Calculated properties

| Formula | Space group | Case | Theory | Remark | Result |
|---|---|---|---|---|---|
| Cu$_3$Si (tricopper silicide) | Pm$\bar{3}$m | (111) surface, 6.2-Å-thick slab | r²SCAN | - | mean nearest-neighbour distance 2.534 Å; geometric slab thickness excluding atomic radii 4.243 Å; shortest interatomic distance 2.525 Å |
| AlB$_3$N$_4$(11$\bar{2}$0) surface | R3m | 4.0-Å-thick slab | HSE06 | - | mean nearest-neighbour distance 1.519 Å; geometric slab thickness excluding atomic radii 3.144 Å; shortest interatomic distance 1.441 Å |
| CdHg2Zn2Se5 | Imm2 | (100) surface, 8.3 Å film | HSE06 | - | mean nearest-neighbour distance 2.509 Å; geometric slab thickness excluding atomic radii 7.079 Å; shortest interatomic distance 2.422 Å |
| Hf$_3$SiN | - | (110)-oriented slab, roughly 10 angstroms thick, using the ordered phase's crystallographic axes, outermost hafnium atoms replaced by zirconium | PBEsol | - | mean nearest-neighbour distance 2.270 Å; vertical distance between the top and bottom atoms 8.492 Å; shortest interatomic distance between a substituted site and the remainder of the film 2.116 Å |
| Zr$_4$AgZn(110) surface | P4/mmm | 9.2-Å-thick slab | r²SCAN | - | mean nearest-neighbour distance 2.887 Å; geometric slab thickness excluding atomic radii 7.504 Å; shortest interatomic distance 2.839 Å |
| Y2Sc2AlN5 | C2/m | (100) surface, 18.8 Å film | r²SCAN | - | mean nearest-neighbour distance 2.154 Å; geometric slab thickness excluding atomic radii 17.60 Å; shortest interatomic distance 1.849 Å |
| La$_3$Ti$_2$N$_6$ | - | (101)-oriented slab, roughly 8 angstroms thick, using the ordered phase's crystallographic axes, outermost titanium atoms replaced by vanadium | PBEsol | - | mean nearest-neighbour distance 2.053 Å; vertical distance between the top and bottom atoms 7.111 Å; shortest interatomic distance between a substituted site and the remainder of the film 1.752 Å |
| Y2Cu2Ga | Immm | (100) surface, 8.2 Å film | r²SCAN | - | mean nearest-neighbour distance 2.655 Å; geometric slab thickness excluding atomic radii 6.270 Å; shortest interatomic distance 2.413 Å |
| YNi$_2$Cu(11$\bar{2}$0) surface | R$\bar{3}$m | 6.1-Å-thick slab | r²SCAN | - | mean nearest-neighbour distance 2.438 Å; geometric slab thickness excluding atomic radii 4.075 Å; shortest interatomic distance 2.334 Å |
| NaZr$_2$AsTe$_2$(11$\bar{2}$0) surface | R$\bar{3}$m | 7.9-Å-thick slab | r²SCAN | - | mean nearest-neighbour distance 2.776 Å; geometric slab thickness excluding atomic radii 6.827 Å; shortest interatomic distance 2.600 Å |
| PbCuF4 | C2/m | (100) surface, 11.7 Å film | PBEsol | - | mean nearest-neighbour distance 1.977 Å; geometric slab thickness excluding atomic radii 10.41 Å; shortest interatomic distance 1.876 Å |
| TiNb$_4$Ge$_3$(101) surface | I4/mcm | 4.5-Å-thick slab | r²SCAN | - | mean nearest-neighbour distance 2.612 Å; geometric slab thickness excluding atomic radii 3.062 Å; shortest interatomic distance 2.564 Å |
| Ca$_4$ZnAl(110) surface | P4/mmm | 7.8-Å-thick slab | r²SCAN | - | mean nearest-neighbour distance 3.149 Å; geometric slab thickness excluding atomic radii 5.373 Å; shortest interatomic distance 3.047 Å |
| Y$_2$PdGe(110) surface | P2$_1$/m | 10.0-Å-thick slab | r²SCAN | - | mean nearest-neighbour distance 2.782 Å; geometric slab thickness excluding atomic radii 9.409 Å; shortest interatomic distance 2.548 Å |
| AgCu(001) surface | P2$_1$/m | 17.9-Å-thick slab | r²SCAN | - | mean nearest-neighbour distance 2.565 Å; geometric slab thickness excluding atomic radii 16.67 Å; shortest interatomic distance 2.465 Å |
| WRh$_3$Al$_2$(101) surface | P4/mmm | 11.0-Å-thick slab | r²SCAN | - | mean nearest-neighbour distance 2.525 Å; geometric slab thickness excluding atomic radii 10.11 Å; shortest interatomic distance 2.450 Å |
| ZrVAg(100) surface | P4/nmm | 10.7-Å-thick slab | r²SCAN | - | mean nearest-neighbour distance 2.704 Å; geometric slab thickness excluding atomic radii 9.186 Å; shortest interatomic distance 2.391 Å |
| Ti$_3$AsSe$_3$(0001) surface | P6$_3$/m | 5.3-Å-thick slab | r²SCAN | - | mean nearest-neighbour distance 2.468 Å; geometric slab thickness excluding atomic radii 4.405 Å; shortest interatomic distance 2.423 Å |
| CaPt3P | I4mm | (100) surface, 6.0 Å film | r²SCAN | - | mean nearest-neighbour distance 2.412 Å; geometric slab thickness excluding atomic radii 4.460 Å; shortest interatomic distance 2.216 Å |
| Ru$_2$CoNi$_3$(11$\bar{2}$0) surface | P3m1 | 6.5-Å-thick slab | PBEsol | - | mean nearest-neighbour distance 2.391 Å; geometric slab thickness excluding atomic radii 5.197 Å; shortest interatomic distance 2.308 Å |
| La6SbTe3S2 | C2/m | (010) surface, 13.0 Å film | r²SCAN | - | mean nearest-neighbour distance 3.037 Å; geometric slab thickness excluding atomic radii 11.41 Å; shortest interatomic distance 2.909 Å |
| BaSr$_2$CaSb$_2$O(100) surface | I4mm | 9.9-Å-thick slab | r²SCAN | - | mean nearest-neighbour distance 2.766 Å; geometric slab thickness excluding atomic radii 8.029 Å; shortest interatomic distance 2.244 Å |
| Mn8Co | I4/mmm | (101) surface, 6.2 Å film | PBEsol | doubtful | mean nearest-neighbour distance 2.336 Å; geometric slab thickness excluding atomic radii 5.062 Å; shortest interatomic distance 2.292 Å |
| BaNiZnAs2 | I-4m2 | (100) surface, 4.1 Å film | PBEsol | - | mean nearest-neighbour distance 2.532 Å; geometric slab thickness excluding atomic radii 4.868 Å; shortest interatomic distance 2.299 Å |
| ZrCuGa(110) surface | F$\bar{4}$3m | 8.4-Å-thick slab | r²SCAN | - | mean nearest-neighbour distance 2.513 Å; geometric slab thickness excluding atomic radii 6.326 Å; shortest interatomic distance 2.467 Å |
| BaMg$_3$(110) surface | Fm$\bar{3}$m | 16.5-Å-thick slab | r²SCAN | - | mean nearest-neighbour distance 3.272 Å; geometric slab thickness excluding atomic radii 15.32 Å; shortest interatomic distance 3.068 Å |
| BaScSn | P4/nmm | (100) surface, 5.0 Å film | r²SCAN | - | mean nearest-neighbour distance 3.086 Å; geometric slab thickness excluding atomic radii 3.254 Å; shortest interatomic distance 2.863 Å |
| Fe$_4$Co$_3$(0001) surface | R$\bar{3}$m | 17.0-Å-thick slab | r²SCAN | - | mean nearest-neighbour distance 2.402 Å; geometric slab thickness excluding atomic radii 16.16 Å; shortest interatomic distance 2.334 Å |
| SrFeN2 | P21/c | (110) surface, 8.8 Å film | r²SCAN | - | mean nearest-neighbour distance 1.931 Å; geometric slab thickness excluding atomic radii 7.997 Å; shortest interatomic distance 1.635 Å |
| TaCo$_6$Si$_6$(10$\bar{1}$1) surface | P6/mmm | 7.3-Å-thick slab | r²SCAN | - | mean nearest-neighbour distance 2.311 Å; geometric slab thickness excluding atomic radii 5.914 Å; shortest interatomic distance 2.231 Å |
| TiTaNb$_2$C$_3$(11$\bar{2}$0) surface | R3m | 6.2-Å-thick slab | r²SCAN | - | mean nearest-neighbour distance 2.047 Å; geometric slab thickness excluding atomic radii 4.640 Å; shortest interatomic distance 1.976 Å |
| Mg$_3$La$_4$Ge(110) surface | P4/mmm | 5.6-Å-thick slab | r²SCAN | - | mean nearest-neighbour distance 3.181 Å; geometric slab thickness excluding atomic radii 3.773 Å; shortest interatomic distance 3.063 Å |